Computed values

short-circuited TiN(111)/Pca2_1-Hf$_{0.5}$Zr$_{0.5}$O$_2$(001)/TiN(111) heterostructure with each electrode terminated by its N plane, 8 cation planes thick, ordered alloy, rock-salt TiN strained to fit the film, abrupt single-domain model, polarization counted from cubic fluorite, with 1/2 O removed for each outermost cation at its top interface, at the top electrode
functional: LDA on r²SCAN+rVV10 geometries
remark: the same calculation in r2SCAN+rVV10 missed its lab check; an electrode reconstructed; includes any change in the interface's bonding
change in the electron barrier on polarization switching (pointing away from the electrode minus toward it): -0.24 eV

short-circuited VN(111)/wz-ZnO(0001)/VN(111) heterostructure with each electrode terminated by its N plane, 8 cation monolayers, single-domain state, abrupt contacts to rs-VN strained onto the film
functional: PBEsol on r²SCAN+rVV10 geometries
remark: the same calculation in r2SCAN+rVV10 missed its lab check; an electrode reconstructed; a band edge is near the Fermi level in r2SCAN+rVV10, so carriers may spill into the film; includes any change in the interface's bonding
change in the electron barrier on polarization switching (pointing away from the electrode minus toward it): 0.69 eV